Calculated properties

SnGe2O6 (C2) by PBEsol → electron effective mass m* 0.38 m_0
Si₃Ge₂Sn (Imm2) by PBEsol → transverse elastic wave velocity in the polycrystal 3.403 km/s, θ_D^el 394.3 K
SeS (C2) by LDA (remark: doubtful: the cell and its end members may not have kept one structure) → mixing energy relative to Se and S in the P3121 structure 33.84 meV/atom
Zr₃N₄ (trizirconium tetranitride) (I4̄3d) by r2SCAN → formation energy -1.59 eV/atom